First-principles data

NiMoF$_6$ in R$\bar{3}$, no. 148 by HSE06 (remark: without LO-TO splitting) → top optical phonon 658 cm-1
double perovskite Ba$_2$ScNbO$_6$ in Fm$\bar{3}$m, no. 225, 16 GPa by PBE0 → calculated smallest direct gap 5.149 eV